Simulation summary

In experiments on Ni3As2 (tetragonal), the density is 7.86 g/cm³ (273 K). Within r2SCAN, Ni3As2 (trinickel diarsenide) (P-4m2) is found to have a calculated density of 7.92 g/cm3, an energy above the convex hull of competing phases of 136 meV/atom, an atomization energy per atom of 4.09 eV/atom and a density of states at the Fermi level of 0.77 per eV per atom.
Within optB86b-vdW, NbHfTe4 (P-3m1) is found to have a calculated density of 7.77 g/cm3, an energy above the convex hull of competing phases of 41 meV/atom and a density of states at the Fermi level of 0.64 per eV per atom.